{"formula": "tetragonal Ca2 Ge3 Ru4 Si1 Sr2", "sg": "I4mm", "case": "+1.6% biaxial strain in the (001) plane", "xc": "DFT-LDA", "DOS within ~0.4 eV of EF [states/eV per atom]": 0.424}
{"formula": "orthorhombic Nb1 O5 V1", "sg": "Pmn21", "xc": "DFT (r2SCAN)", "cell length a [Å]": 3.699, "lattice parameter b [Å]": 4.029, "unit-cell parameter c [Å]": 12.32, "density [g cm⁻³]": 4.050, "mean nearest-neighbour (NN) spacing [Å]": 1.760, "shortest V–X distance (X in the first shell) [Å]": 1.583}
{"formula": "BaPtCuZn", "sg": "R3m", "xc": "SevenNet-l3i5 (machine-learned potential)", "Voigt–Reuss–Hill shear modulus [GPa]": 16.98, "E_VRH [GPa]": 46.30, "c11 [GPa]": 118.6, "c12 [GPa]": 61.54, "c13 [GPa]": 21.85, "c33 [GPa]": 82.12}
{"formula": "trigonal S1 Ti2", "sg": "P-3m1", "experiment": "S1 Ti2 (Pnnm): resistivity = 300 μΩ cm (293 K)", "xc": "DFT (PBEsol)", "phonon contribution to the basal-plane electrical resistivity at 300 K [micro-ohm cm]": 52.08, "phonon-limited resistivity along the c axis at 300 K [micro-ohm cm]": 36.85, "electron-phonon coupling constant λ": 0.217, "electron mean free path (EMFP) at 300 K [nm]": 6.651}
{"formula": "tetragonal C1 Ge4 Si5", "sg": "I-4m2", "case": "+2.4% shear strain between [110] and [001]", "xc": "PET-OMAD-S (machine-learned potential)", "remark": "without LO-TO splitting", "ω_max(Γ) [cm^-1]": 544}
{"formula": "hexagonal La1 Si1 Zn1", "sg": "P63/mmc", "xc": "TM", "theoretical bandgap [eV]": 0.00}
{"formula": "MgCdS2", "sg": "P-4m2", "xc": "r2SCANh", "theoretical bandgap [eV]": 3.23}
{"formula": "monoclinic Bi1 K2 S4 Y1", "sg": "P2/m", "case": "+2.25% uniaxial strain along [100], other dimensions held", "xc": "hybrid DFT (HSE06)", "lowest optical phonon frequency at Γ (imaginary shown as negative) [cm^-1]": 44.48}
{"formula": "PtNO2F6", "sg": "Cmmm", "case": "at 3 GPa", "xc": "rVV10", "theoretical bandgap [eV]": 0.00}
{"formula": "tetragonal Mg1 O5 Zn4", "sg": "I-4m2", "xc": "PET-MAD-S 1.6 (machine-learned potential)", "atomic volume [A^3/atom]": 11.8}
{"formula": "orthorhombic Al1 Sc1 Zr4", "sg": "Cmmm", "xc": "DFT (r2SCAN)", "remark": "without LO-TO splitting", "ω_max(Γ) [cm^-1]": 235}
{"formula": "monoclinic Ag4 Ba3 S6 Sr1", "sg": "Cm", "xc": "PET-OMAD-S (machine-learned potential)", "ΔHf [eV per atom]": -1.24}